Computed values

Experimentally, La3TaO7 (orthorhombic weberite, Cmcm) has a band gap of 4.6 eV. HSE06 predicts that La3TaO7 (Cmmm, No. 65) has a computed least direct gap of 5.30 eV, a computed band gap with spin-orbit coupling of 5.01 eV and a computed least direct gap with spin-orbit coupling of 5.23 eV.

r²SCAN+U predicts that CaZnCo2F8 (Cmmm, No. 65) has a gap slope with pressure of -13.0 meV/GPa, a computed gap slope with log volume of 1.31 eV, a computed least direct gap slope with log volume of 1.19 eV, a log moment slope with log volume of 0.01 and a hydrostatic bulk modulus of 101 GPa.

r2SCAN gives WMnPd14 (P4/mmm) a resistivity times mean free path along worst axis of 14.4 ×10⁻¹⁶ Ω m² and a spin polarisation of current of 0.0 %.

r²SCAN+U gives NaCa2PuO6 (P2_1/c, No. 14) a formation energy of -2.78 eV per atom.

r²SCAN+U+rVV10 predicts that MnF2·2H2O (C2/m) has an electron density of states mass of 0.51 m_e, an effective density of conduction states at 300 K of 9.2e+18 per cm³, a distance to the next conduction band of its spin of 1.21 eV, a hole mass of 16 m_e, a hole density of states mass of 15 m_e and an effective density of valence states at 300 K of 1.4e+21 per cm³.

r2SCAN gives Sc11Pd4In9 (Cmmm, No. 65) a computed band gap of 0.00 eV.

r2SCAN gives ZrCrAs (P-62m, No. 189) a formation energy of -0.75 eV per atom.

r²SCAN+rVV10 predicts that Cs2CeS3 (Cmcm, No. 63) has a volume of 36.8 Å³ per atom.

r2SCAN gives CoAl3 (P4_2/mnm, No. 136) a shear modulus of 79.5 GPa, a Young's modulus of 196 GPa, a Poisson ratio of 0.23, a density of 3.88 g/cm³, a hydrostatic bulk modulus of 119 GPa and a universal anisotropy index of 0.52.

r2SCAN predicts that Gd(TeO3)F (P2_1/m, No. 11) has an electron density of states mass of 1.4 m_e, an effective density of conduction states at 300 K of 4.2e+19 per cm³, a distance to the next conduction band of its spin of 0.94 eV, a distance to the conduction bottom of the other spin of 0.02 eV, a hole mass of 2.0 m_e and a hole density of states mass of 4.0 m_e.

r2SCAN predicts that La2TiPd3As4 (P-4m2, No. 115) has an electrons per atom (filled shells, Pd 4d) of 9.2, a band centre from the Fermi level (filled shells, Pd 4d) of -3.79 eV, an electrons per atom (filled shells, As 4s) of 1.6, a band centre from the Fermi level (filled shells, As 4s) of -11.70 eV, an electrons per atom (filled shells, As 4p) of 3.6 and a band centre from the Fermi level (filled shells, As 4p) of -3.94 eV.

r2SCAN gives La2ScRh4P3 (P-4m2, No. 115) a field gradient Vzz (La) of 5.58 ×10²¹ V/m², a field gradient's asymmetry (La) of 0.18, a quadrupole coupling size (La) of 27.8 MHz, a highest NQR line (La) of 5.93 MHz, a field gradient Vzz (Sc) of 2.04 ×10²¹ V/m² and a field gradient's asymmetry (Sc) of 0.00.